{"formula": "Al7P3As4", "sg": "No. 160", "case": "neutral As antisite on the Al site (site 1 of 7), supercell size: 42 atoms", "xc": "HSE12s", "calculated max. energy gap near EF [eV]": 0.809, "calculated occupied-unoccupied gap [eV]": 0.497}
{"formula": "V2W", "sg": "No. 164", "case": "(10-10) face, t_film = 11.0 Å", "xc": "DFT (LDA)", "remark": "doubtful: it includes the strain energy of another functional's geometry", "γ_surf [J m⁻²]": 3.25}
{"formula": "Cs2CaCd2O4", "sg": "No. 12", "case": "N atom occupying an O lattice site (6-fold site), substituted fraction x = 1/12", "xc": "DFT-PBEsol", "total spin moment per cell [Bohr magnetons]": 1, "largest on-site spin moment [Bohr magnetons]": 0.701}
{"formula": "Ir2RhAl8", "case": "film with its surfaces parallel to the (001) planes, ≈11-Å-thick layer with the outermost Al substituted by Pt, indices in the ordered crystal's lattice basis", "xc": "DFT-r2SCAN", "N(E) within ~0.2 eV of EF [states/eV per atom]": 0.488}
{"formula": "laitakarite (Bi4Se2S)", "case": "neutral Bi antisite on the Se site, supercell size: 28 atoms", "xc": "r²SCAN+D3(BJ)", "N(E) within ~0.4 eV of EF [states/eV per atom]": 0.198}
{"formula": "GaAl6P2As5", "sg": "No. 44", "case": "neutral native Al interstitial, 28-atom cell, chemical potentials of the pure elements", "xc": "DFT-HSE06", "remark": "doubtful: it includes the strain energy of another functional's geometry", "E_form [eV]": 3.42}
{"formula": "ordered Mg0.25Cd0.25Zn0.5Te", "sg": "No. 6", "xc": "DFT-r2SCAN", "formation energy from the elements [eV/atom]": -0.66}
{"formula": "Y2Fe2CSn2", "sg": "No. 12", "case": "(010) face, t_film = 6.1 Å", "xc": "DFT-HSE06", "magnetic moment [Bohr magnetons per atom]": 0.68}
{"formula": "Zr3NbBi", "sg": "C2/m", "case": "(100) surface, 10.9 Å film", "xc": "DFT-HSE06", "work function φ [eV]": 3.53}
{"formula": "beta-LiSn", "case": "(001) face, t_film = 4.3 Å", "xc": "r²SCAN+SOC", "work function φ [eV]": 4.03}
{"formula": "PtAgO2", "sg": "No. 10", "xc": "DFT-r2SCAN", "density [g cm⁻³]": 10.20, "mean nearest-neighbor separation [Å]": 2.063, "a-axis length [Å]": 6.244, "lattice parameter b [Å]": 3.099, "unit-cell edge length c [Å]": 6.371, "angle β between the conventional lattice vectors a and c [deg]": 117.8}
{"formula": "Ba2MgPtO6", "sg": "Fm-3m", "case": "neutral O vacancy, 30-atom cell, from the pure elements", "xc": "DFT-r2SCAN", "E_form [eV]": 1.81}
{"formula": "GeO2", "sg": "No. 12", "case": "(110) face, t_film = 11.3 Å", "xc": "HISS", "electron affinity [eV]": 4.51}
{"formula": "K2Po", "sg": "Fm-3m", "case": "(111) surface, 9.6 Å film", "xc": "DFT-r2SCAN", "electron affinity [eV]": 1.47}
{"formula": "Nb3Mo4", "sg": "No. 160", "case": "neutral Nb vacancy (site 3 of 3), 28-site supercell, μ_Mo at the Mo-rich limit", "xc": "BEEF-vdW", "remark": "doubtful: it includes the strain energy of another functional's geometry", "E_form [eV]": 3.62}
{"formula": "TlMnAlF6", "sg": "No. 149", "xc": "DFT-r2SCAN", "largest on-site spin moment [Bohr magnetons]": 4.434}